Computed values

At the r2SCAN+rVV10 level, the reaction OH* + BuCCH → C6H9* + H2O (BuCCH = 1-hexyne) on amorphous HfO2 with 6.7 OH per nm² (1.19 nm² cell) (remark: one patch of a glass that a learned potential made) shows a Hf–C bond length of the newly formed bond in the product of 2.25 angstrom.